First-principles data

compound & symmetry & theory & remark & magnetic moment per atom [Bohr magnetons per atom] \\
\hline
Pr3RhTe4 (praseodymium rhodium telluride) & I-42d & r2SCAN+rVV10 & 4f moments left out & 0.0 \\
Y5IrTe4 & C2/m & r²SCAN & the magnetic order is undecided & 0.1 \\
MgPt2Sn3 & P42/mcm & r²SCAN & - & 0.0 \\
Bi24V2O41 & P222 & r²SCAN & - & 0.0 \\
Cs2NiTe2 (cesium nickel telluride) & Cmmm & r2SCAN+rVV10 & - & 0.0 \\
orthorhombic perovskite scandium orthoaluminate & - & HSEsol & - & 0.0 \\
LuAgI4 & P2/c & HSE06 & - & 0.0 \\
MnSbSiO8 & C222_1 & r2SCAN+rVV10 & - & 0.0 \\
In2Ti4N5 (indium titanium nitride) & R-3m & r²SCAN & - & 0.0 \\
K3YSc2Se2S4 & C2/m & HSE06 & - & 0.0 \\
HfZr3Fe6Al2 & P3m1 & r²SCAN & - & 0.0 \\
Rb3TaO4 & Pnma & r²SCAN & - & 0.0 \\